Simulation summary

DFT (PBEsol) gives ordered AlAs₀.₇₅Sb₀.₂₅ (P3m1) a computed energy gap of 0.5 eV.

PET-OMat-S (machine-learned potential) predicts that YLiGe (P6₃mc) has a softest optical mode frequency at q = 0 (negative if unstable) of 60.00 cm⁻¹.

DFT (PBEsol) gives BeCdSSe (P3m1) (-2.4% biaxial strain in the (0001) plane) an average volume per atom of 20 Å³ per atom.

DFT (r2SCAN) predicts that InW3 (Fm-3m) (remark: doubtful: the cell and its end members may not have kept one structure) has a ΔE_mix vs. Im3̄m W and Im3̄m In of 561.5 meV atom⁻¹.